DFT results

At the PBEsol+SOC level, ZrRhBi (space group F-43m) shows a calculated band gap of 1.0 eV. At the HSEsol level, Hf2ZrS5Se (space group Cm, #8) shows a calculated band gap of 1.6 eV. At the v2-sregTM level, Hg4SiGe3Te4 (space group P3m1) (-2.25% biaxial strain in the (0001) plane) shows a calculated band gap of 0.0 eV. According to PBEsol+DMFT, MgMn2Hg2Te5 (space group Imm2, #44) (remark: not the ground state) has a calculated band gap of 0.9 eV.